DFT results

* beta-Ga₂O₃, Ta incorporated on the Ga sublattice, octahedrally coordinated Ga site, q = +2: HSE06 tantalum–oxygen separation for the 5th to 6th closest neighbouring oxygen atoms 2.07 angstrom, k_stretch(Ta–O) for the 5th–6th nearest O 4.1 eV/Å²